formula & symmetry & case & method & remark & result \\
\hline
clean (111) surface of platinum & - & reaction BuPO3H2 → O2P(OH)Bu* + H* (by O-H scission; BuPO3H2 = butylphosphonic acid), 10 Pa gas pressure, 1.07 nm² cell & transition-state theory on optB88-vdW//r2SCAN+rVV10 & r2SCAN+rVV10 missed its lab check on sticking probabilities; assumes that the H is carried off; its electronic state is in doubt & log10 of the net turnover frequency in s⁻¹ at 150 °C, neglecting competing reactions 4.3; log10 of the net turnover frequency in s⁻¹ at 250 °C, neglecting competing reactions 4.3; log10 of the net turnover frequency in s⁻¹ at 350 °C, neglecting competing reactions 4.0; log10 of the net turnover frequency in s⁻¹ at 450 °C, neglecting competing reactions 3.5 \\
low-cristobalite SiO$_{2}$ (101) facet carrying trimethylsilyloxy groups at 2.4/nm² and OH at 2.4/nm² & - & reacted EtCOOH (turned into C4H9O2 (with CH3 from the slab, on Si)), at a coverage of 0.61/nm² & r2SCAN on r2SCAN+rVV10 geometries & one of several forms of this termination; other products may be lower & adsorbate-induced vacuum level shift relative to the adsorbate-free surface 0.18 eV \\
interstitial Rb in organosilicate glass (SiCOH) with CH$_{2}$ making up a quarter of the inter-silicon bridges & - & E$_{F}$ = (E$_{VBM}$ + E$_{CBM}$)/2 & PBEsol on r2SCAN geometries & not checked against measurements; the glass is a bond-switching model & energetically favored charge state 1 e \\
a-InGaZnO$_{4}$ cooled at a rate of 270 × 10¹² K/s & - & Zn atom (neighbours O at 1.79, 1.84 and 2.07 Å; nearest metal In at 2.94 Å; 2.11 Å from the defect) at an O vacancy (charge +2; the missing O was bonded to 1 In, 1 Ga and 1 Zn; nearest metals Zn at 2.1 Å, In at 2.5 Å, Ga at 3.0 Å, Ga at 3.1 Å and Ga at 3.5 Å) & HSE06 on r2SCAN geometries & such values missed their lab check; a learned potential made the glass; the sign means little, as η is near 1 & QCC C_Q for Zn-67 -53.9 MHz; asymmetry η$_{Q}$ of the quadrupole coupling tensor 0.88 \\
acidic hydrolysis of the SiC or SiCO cluster model SiF$_{3}$-CH$_{2}$SiH$_{3}$ at its Si–C bond by H$_{3}$O⁺ in the aqueous phase & - & associative pathway, 3 additional explicit waters, etchant concentration 1 mol/L & r2SCAN-D4/SMD//B3LYP-D4 & this method missed its lab check; probably too high, as the hydronium must stay beside the bond & maximum Gibbs energy rise from the reactants or any minimum to a later transition state at 25 °C 165.6 kJ/mol; common logarithm of the transition-state theory (TST) rate per bond per second in 1 molar etchant at 25 °C -16.2 \\
nickel monosilicide (NiSi) & Pnma & C randomly substituted for Si, c = 6.2/100 per lattice site, or 12% relative to Si sites only & DFT-PBEsol & - & crystal density 6.16 g/cm^3; volume dilatation referred to a perfect lattice of as many sites (uncertain by no less than 0.5 percentage points) -3.5 % \\
ruthenium adsorption system on bcc molybdenum (110) with one adsorbed atom per cell & - & periodic surface cell of 112 Å² & LAK + Boltzmann transport & the same calculation in r2SCAN missed its lab check & non-specularity 1 − p of electron scattering (0 if specular) 0.395; Δρ·d per surface, thick-film limit, averaged over current directions 4.30 μΩ cm nm; thickness-normalised excess resistivity Δρ·d for one surface of a thick film, current in the [001] direction 5.11 μΩ cm nm; thickness-normalised excess resistivity Δρ·d for one surface of a thick film, current in the [1-10] direction 3.49 μΩ cm nm; diffuse electron scattering cross section per defect 33.9 Å²; Δ(ρt) relative to the clean surface, per defect per nm² 3.69 μΩ cm nm \\
TiN (100), bare & - & reaction [C6H4N3]* + Ru(tmm)(CO)3 → [C6H4N3]Ru(tmm)(CO)2* + CO (Ru(tmm)(CO)3 = tricarbonyl(trimethylenemethane)ruthenium) at a full inhibitor layer of benzotriazole (bound by benzotriazole → C6H4N3* + ½ H2; 5.0 per nm²), 10 Pa gas pressure, 1.78 nm² cell & transition-state theory on optB88-vdW//r2SCAN+rVV10 & not checked against measurements; from a constrained structure, not a true saddle; other bonds change too; with estimated vibrations & log10(k/s⁻¹) from the adsorbed state at 250 °C -48.3 \\
As-substituted 2H-MoSe$_{2}$ (P63/mmc, 6.25% of the Se sublattice, 2.0×10²¹ dopants/cm³) & - & bulk layered material, neutral dopants in a periodic supercell, r2SCAN+rVV10 lattice constants of the pristine host & r2SCAN+rVV10 & not checked against measurements; rough, as the carriers share unlike valleys & mean normal strain (ε$_{xx}$ + ε$_{yy}$ + ε$_{zz}$)/3 on freeing the cell -0.299 %; eigenstrain along the c axis -1.496 %; strain normal to the c axis if the cell were allowed to relax 0.299 %; lattice strain Δa/a$_{0}$ normalised by the number of dopant atoms per unit volume -1.48 Å^3; theoretical bandgap variation arising from impurity-induced lattice strain alone -0.080 eV \\
gas-phase DEA pathway of NbO(OH) with NbO⁻ as the ionic fragment and OH as the neutral fragment & - & - & CCSD(T)//ωB97X-D3(BJ) & not checked against measurements; some of this molecule's thresholds have a large triples correction & thermochemical onset at 0 K 3.41 eV \\
Si4O5N2 on Si(001) & - & O atom (bonded to 2 Si at 1.61 to 1.62 Å with an angle of 148°; 3.0 Å from the defect's centre; 2.6 Å into the amorphous Si4O5N2 from the interface) at an N dangling bond (backed by two Si) with S in place of the N (charge 0; 4.8 Å into the amorphous Si4O5N2 from the interface) in a stack & HSE06 ΔSCF & atoms' shifts narrowly missed their lab check; one small model of the interface & O 1s binding energy shift relative to the average inside the defect-free amorphous Si$_{4}$O$_{5}$N$_{2}$ -0.26 eV \\
zircon-type hafnium orthosilicate & - & Y replacing Hf, in the q = -1 charge state & DFT-r2SCAN & such values missed their lab check; the frozen core may make Si's shifts 10 to 20% too large & initial-state Si 2p BE shift vs. the perfect crystal (avg. of 2 atoms, 3.0 Å from defect center) -0.48 eV; initial-state Si 2p BE shift vs. pristine bulk (one atom, 3.7 Å from defect center) -0.44 eV \\